Q: What does rev-vdW-DF2 give for COOH coadsorbed with EtCp on Ru(0001) (EtCp preadsorbed at 1.3 nm⁻²) (1.59 nm² of surface per periodic cell)?
A: The shortest O-Ru distance (adsorbate O, surface Ru) is 2.17 Å, the shortest C-Ru distance (adsorbate C, surface Ru) is 2.03 Å, the longest oxygen-carbon bond length in the adsorbate is 1.35 Å and the intra-adsorbate O–H bond length is 0.98 Å.